When AgCuF6 [P312, No. 149] is calculated with HISS, the calculated band gap Eg is 3.28 eV.
We ran SG4 on CrCo2 [P63/mmc, No. 194] and found that its calculated band gap Eg is 0.00 eV.
When AlSiP [P3m1, No. 156] ((0001) plane strained biaxially by -3%) is calculated with hybrid DFT (HSE06), the calculated band gap Eg is 1.31 eV.
We ran hybrid DFT (HSE06) on La2AgMg [Amm2] (on the lattice of Sr2AgMg) and found that its calculated band gap Eg is 0.00 eV.